Simulation summary

Crystal, Space group, Case, Functional, Remark, Formation energy from the elements [eV per atom]
TaIr3, P63/mmc, -, PET-OMat-S (machine-learned potential), -, -0.68
Ge2InGaBi2Se2, P3m1, superlattice with a 1 + 1 repeat, rev-vdW-DF2, -, -0.16
TiIr5, Cmmm, -, DFT-LDA, doubtful: it includes the strain energy of another functional's geometry, -0.46
Y3CdN, P4/mmm, -, WC, doubtful: it includes the strain energy of another functional's geometry, -0.91
Hf4ZnSn, P4/nmm, 2 + 2 superlattice, DFT-LDA, -, -0.21
Ni2ZrTi, Pm, superlattice with a 1 + 1 repeat, PET-OMat-S (machine-learned potential), -, -0.40
ZrSi2-type hafnium digermanide, -, -, BLYP, doubtful: it includes the strain energy of another functional's geometry, -0.22
AgCuIn2, P-6m2, -, WC, -, 0.14
NbVC2, Pmmn, 2 + 2 superlattice, rMS-RPBEl, -, -0.49
Sc2RuCu, Fm-3m, -, GGA-PBEsol, -, -0.44
Mg2Cd4S4TeSe, Cm, -, GGA-PBEsol, -, -0.78
W8CoNi, P4/m, superlattice with a 1 + 1 repeat, r²SCAN, doubtful: it includes the strain energy of another functional's geometry, 0.22